First-principles data

MACE-MPA-0 (machine-learned potential) gives KBi4O6I (P6/mmm) a lowest optical phonon at the zone centre (negative if imaginary) of -78.32 cm⁻¹.
DFT-LDA predicts that Hg₃S₂Se (P3m1) has a lowest optical phonon at the zone centre (negative if imaginary) of 20.36 cm⁻¹.
PET-OMAD-S (machine-learned potential) gives GaZn (P-6m2) (remark: doubtful: it relaxed to a cell whose proportions differ from the given one's by over 8%) a lowest optical phonon at the zone centre (negative if imaginary) of 43.03 cm⁻¹.
DFT (PBEsol) predicts that zinc blende SeZn ((001) plane strained biaxially by +2.4%) has a lowest optical phonon at the zone centre (negative if imaginary) of 200.1 cm⁻¹.